Co3Pt6Cu2Ni in C2/m
functional: rVV10
density of states within about 0.4 eV of the Fermi level: 1.080 states/eV per atom
spin polarisation near the Fermi level: -47.78 %
largest spin moment on one atom: 1.884 μB

BaSnF6 in R-3m, #166, uniaxial strain ε = -1% along [11-20]
functional: PBEsol+D3
volume: 15 Å³ per atom

Al2B3P4As in R3m, #160
functional: PBEsol
lowest optical phonon at the zone centre (negative if imaginary): 71.40 cm⁻¹

SiSTe in R-3m, #166, +1.5% (0001) biaxial strain, out-of-plane dimension fixed
functional: HSE06+D3(BJ)
remark: without LO-TO splitting
highest zone-center phonon frequency: 440 cm⁻¹

Ba2Ga2O5 in Imma
functional: PBEsol
volume: 14 Å³ per atom

tetragonal CaWO4
functional: LDA
formation energy: -3.0 eV per atom
measured: formation enthalpy -392.5 kcal/mol (298 K)

Cu2CaGeSe4 in I-42m, #121
functional: HSE06
remark: doubtful
hole mass (harmonic mean over directions): 0.684 m_e

CaZr2Pt3 in P4/mmm, #123
functional: OFR2
density of states within about 0.2 eV of the Fermi level: 0.699 states/eV per atom

MgScPdSn in F-43m, #216
functional: HSE06
remark: doubtful
mean Fermi velocity: 6.283 10⁵ m/s

YRhZn in Cmcm, #63
functional: r2SCAN
formation energy: -0.7 eV per atom

Au2ZnSiS4 in Pmn2_1, #31, -3.6% (001) biaxial strain
functional: HSE06
lowest optical phonon at the zone centre (negative if imaginary): -37.68 cm⁻¹

AlBiO2 in C2/m, #12
functional: MACE-MPA-0 (machine-learned potential)
highest zone-centre vibration of the computed cell: 587.5 cm⁻¹

CsKZrF6 in P312, -1.5% biaxial strain in the (10-10) plane
functional: PBEsol
remark: without LO-TO splitting
highest zone-center phonon frequency: 561 cm⁻¹

ReSTe in F-43m
functional: HISS
computed band gap: 0.8 eV

Ta2WNbC2 in Pm, #6
functional: LAK
remark: doubtful: it includes the strain energy of another functional's geometry
formation energy: -0.5 eV per atom

MgZn3STe3 in Pmm2, #25
functional: MS0
energy of mixing from Mg4STe3 and Zn4STe3 in the Pmm2 structure: -24.52 meV/atom